Computed values

1. SnF$_{4}$ (001), reaction SnI* + F* + SiI4(g) → SnI2* + SiFI3(g) at a top Sn atom (originally bonded to 6 F), 1.65 nm^2 surface supercell: RPBE//r²SCAN+rVV10 (remark: not checked against measurements; a state may be metastable) ΔE of ligand uptake 0.10 eV
2. surface-fluorinated monoclinic ZrO$_{2}$($\bar{1}$11) (F coverage: 18.0 atoms/nm²), reaction Zr(THF)* + THF(g) → Zr(THF)2* at a top Zr atom (originally bonded to 6 F; already out on the surface, 6.4 Å from its lattice site), reconstructed surface, 1.33 nm² cell: ωB97M-V//r²SCAN+rVV10 (remark: not checked against measurements; includes a rearrangement of the surface; the last uptake includes an O atom's return to its site; the surface has many rebuilt forms, and lower ones may exist; the surface is metastable, as it has a lower form) ΔE of ligand uptake -1.76 eV